Computed values

DFT-r2SCAN predicts that Ni2VSe4 (C2/m) has an elastic stiffness constant C46 of -0.8 GPa.

DFT-r2SCAN gives LaPt3Al6 (P21/m) an E_form of -1.0 eV/atom.